{"formula": "amorphous SiO2 with a surface OH concentration of 4.1 per nm²", "case": "reaction O-H* + O-HfCl3* → (O)2HfCl2* + HCl (later ligand exchange; following O-H* + HfCl4 → O-HfCl3* + HCl; the grafted Hf is bonded to one O and one OH of the surface), 1.45 nm² supercell", "xc": "RPBE//r2SCAN+rVV10", "remark": "r2SCAN+rVV10 missed its lab check on barriers; a higher saddle may lie on the way; one patch of a glass that a learned potential made", "activation energy Ea [eV]": 0.24, "energy barrier of the reverse surface reaction, from adsorbed products [eV]": -0.27, "overall activation energy, largest rise from any state to a later one, with desorption included [eV]": 0.50}
{"formula": "Cl-covered Si(001)-2×1", "case": "reaction Si2H6(g) + Cl* → SiH3* + SiH3Cl(g) (exchange with a surface group; the two bonds swap partners) at a surface Si atom, 2.36 nm² cell", "xc": "RPBE//r2SCAN+rVV10", "remark": "not checked against measurements", "activation energy from the adsorbed state [eV]": 3.18, "saddle-point energy relative to the separated reactants [eV]": 3.31, "energy barrier of the reverse surface reaction, from adsorbed products [eV]": 2.25}